DFT results

| crystal | symmetry | method | net magnetic moment [μB/atom] |
|---|---|---|---|
| Zr4Rh4Si7 | I4/mmm | r²SCAN | 0.00 |
| VSbOF5 | I4mm | r2SCAN+U | 0.12 |
| CrBrCl | Pmn21 | r2SCAN+rVV10 | 0.00 |
| RbB3O5 | P212121 | r2SCAN+rVV10 | 0.00 |
| MnCrO3 | Ibca | r2SCAN+U | 1.40 |
| CsCl-type PdIn | - | r²SCAN | 0.00 |
| Ca(OH)2·H2O | Pm | r2SCAN+D3 | 0.00 |
| TiVSi | P4/nmm | GGA-PBE | 0.00 |
| Ca2PbF6 | P-6 | HSE | 0.00 |
| KSeO3 | P321 | r²SCAN | 0.00 |
| LaNi4PdAs3 | Cmcm | r²SCAN | 0.00 |
| UB | R-3m | r²SCAN | 0.00 |
| Fe2Al2O5(OH)3 | Pm | r2SCAN+rVV10 | 0.00 |
| As2Te3 | Cc | rev-vdW-DF2 | 0.00 |
| NaInTeSe | P63/mmc | r²SCAN | 0.00 |
| Rb2KLuF6 | P21/c | HSE | 0.00 |
| SrAuIn3 | I4mm | r²SCAN | 0.00 |
| NbMnBe | Cmcm | r²SCAN | 0.00 |
| Ni3O4 | Cmmm | r2SCAN+U | 0.00 |
| CaTaO2N | I212121 | HSE | 0.00 |
| BaCu2O2 | Cmcm | r²SCAN | 0.00 |
| Pd3Pt3Ga2Si | P-62m | GGA-PBE | 0.00 |
| Te2Cl | C2/m | r²SCAN | 0.00 |
| CaCrCl6 | R3 | r2SCAN+rVV10 | 0.25 |
| Fe2SeS3 | Pm | r²SCAN | 0.00 |
| Cs2Hf6O13 | C2/m | r2SCANh | 0.00 |
| wurtzite FeN | - | GGA-PBE | 0.00 |
| Th2AgAl3 | P6/mmm | r²SCAN | 0.00 |
| CsRbF2 | Fd-3m | GGA-PBE | 0.00 |
| CsGaO2 | I-42d | r²SCAN | 0.00 |
| CuMnO3 | Im-3 | r²SCAN | 0.00 |
| Fe3VO6 | R3 | r²SCAN | 0.30 |